Calculated properties

Os2NBr8 (P-1, No. 2) by HSE06 => calculated direct gap Eg^dir 0.79 eV
Ta3O2 (Aem2, No. 39) by r²SCAN => 5d-projected electron count per Ta site in the occupied bands 3.6, band center ε_5d − EF of occupied Ta states -2.74 eV, 2p-projected electron count per O site in the occupied bands 4.9, band center ε_2p − EF of occupied O states -6.19 eV